First-principles data

crystal, symmetry, theory, result
monoclinic ordered Sc3SiSe0.5S1.5, "C2/m, no. 12", r²SCAN, real permittivity ε′ at 633 nm 3.1; Im(ε) at 633 nm 12
orthorhombic Eu2VSbO7, "Ima2, no. 46", r²SCAN, principal EFG component V_zz at the V site 6.25 ×10²¹ V/m²; electric field gradient asymmetry η at the vanadium nucleus 0.26; abs(C_Q) for V 7.86 MHz; V NQR frequency ν_NQR (highest line) 1.67 MHz; principal EFG component V_zz at the Sb site 9.39 ×10²¹ V/m²; electric field gradient asymmetry η at the antimony nucleus 0.27
ScBe5, P6/mmm, r²SCAN, wavelength at the reflectance minimum 480 nm; reflectivity at the dip 41 %
Sc3AgO, Pm-3m, r²SCAN, formation energy per atom -1.44 eV/atom
orthorhombic SrLuCuS3, "Cmcm, no. 63", r²SCAN, principal EFG component V_zz at the Sr site 2.10 ×10²¹ V/m²; electric field gradient asymmetry η at the strontium nucleus 0.51; abs(C_Q) for Sr 15.5 MHz; Sr NQR frequency ν_NQR (highest line) 2.53 MHz; principal EFG component V_zz at the Lu site -2.72 ×10²¹ V/m²; electric field gradient asymmetry η at the lutetium nucleus 0.61
monoclinic MgGeS3, "P21/c, no. 14", r2SCAN+rVV10, elastic tensor component C44 16.0 GPa; elastic tensor component C55 11.5 GPa; elastic tensor component C66 12.4 GPa; elastic tensor component C15 -1.4 GPa; elastic tensor component C25 -1.9 GPa; elastic tensor component C35 -9.2 GPa
Pd4Cu2Ga, P1, r²SCAN, Ga 4p electron count per atom (filled states) 2.1; centre of gravity of the occupied Ga 4p states with respect to the Fermi energy -4.01 eV
monoclinic LiBaB3S6, "Cc, no. 9", r²SCAN, elastic tensor component C44 6.7 GPa; elastic tensor component C55 6.0 GPa; elastic tensor component C66 17.6 GPa; elastic tensor component C15 6.6 GPa; elastic tensor component C25 0.5 GPa; elastic tensor component C35 0.0 GPa
Sc3ZrSn2C2, P3m1, r²SCAN, principal EFG component V_zz at the Zr site 3.62 ×10²¹ V/m²; electric field gradient asymmetry η at the zirconium nucleus 0.00; abs(C_Q) for Zr 15.4 MHz; Zr NQR frequency ν_NQR (highest line) 4.62 MHz
orthorhombic LaIrAl4, "Cmcm, no. 63", r²SCAN, mean La Bader volume 22.2 Å3; mean Ir Bader volume 36.8 Å3; mean Al Bader volume 14.5 Å3
tetragonal LaY3Mg2, "P4/mmm, no. 123", r²SCAN, real permittivity ε′ at 633 nm -3.8; Im(ε) at 633 nm 19
orthorhombic BaCu4Si2, "Cmmm, no. 65", r²SCAN, worst-axis resistivity scaling figure of merit ρ_0 × λ 16.6 ×10⁻¹⁶ Ω m²
rhombohedral ZnNi2SbO6, "R3, no. 146", r2SCAN+U, d ln M/d ln V 0.41; bulk modulus of elasticity 178 GPa
monoclinic ordered Mg0.5Zn0.5Ni2O4, "C2/m, no. 12", r2SCAN+U, principal EFG component V_zz at the Mg site -1.06 ×10²¹ V/m²; electric field gradient asymmetry η at the magnesium nucleus 0.88; abs(C_Q) for Mg 5.09 MHz; Mg NQR frequency ν_NQR (highest line) 1.37 MHz; principal EFG component V_zz at the Zn site 3.10 ×10²¹ V/m²; electric field gradient asymmetry η at the zinc nucleus 0.77
monoclinic LaTaN3, "Cm, no. 8", r²SCAN, average net Bader charge per La atom 1.94 e; average net Bader charge per Ta atom 2.52 e; average net Bader charge per N atom -1.49 e
triclinic Lu3Y5O12, "P1, no. 1", r²SCAN, splitting of the top two valence bands 0.01 eV